| Formula | Space group | Method | Result |
|---|---|---|---|
| Ti₂TaBa₃O₉ | P3̄m1, No. 164 | r2SCAN meta-GGA | DOS near EF (about ±0.4 eV) 0.226 states/eV per atom |
| InGaS₂ | R3̄m, No. 166 | PET-MAD-S 1.6 (machine-learned potential) | Voigt–Reuss–Hill shear modulus 24.79 GPa; E_Hill 64.82 GPa; elastic constant C11 96.79 GPa; elastic constant C12 40.34 GPa; elastic constant C13 35.12 GPa; elastic constant C33 90.50 GPa |